First-principles data

Formula & Symmetry & Theory & Calculated E$_{gap}$ [eV] \\
\hline
monoclinic Ba$_{2}$SrCaSe$_{4}$ & P2/m & DSH & 3.45 \\